Simulation summary

At the GGA-PBEsol level, La4Os6O19 [I23] shows a shear elastic modulus of 47 GPa and an E of 128 GPa.
According to r²SCAN, monoclinic HfZrC [C2/m] has a shear elastic modulus of 61 GPa and an E of 159 GPa.
According to r²SCAN, AgCuCdSiS4 [I-4] has a shear elastic modulus of 23 GPa and an E of 63 GPa.
At the GGA-PBEsol level, Y12Ni6Pb [Im-3] shows a shear elastic modulus of 27 GPa and an E of 72 GPa.